Simulation summary

[GGA-PBEsol] a single Si adatom on V(110): shortest interatomic distance to V at the top of the lowest hopping barrier = 2.33 angstrom, height above the topmost atom of the clean surface at the saddle point of the lowest-barrier hop = 1.67 angstrom, Bader charge at the saddle point of the lowest-barrier hop = -0.64 e, size of the adatom's Hirshfeld spin moment at the activated state of the easiest hop = 0.00 Bohr magnetons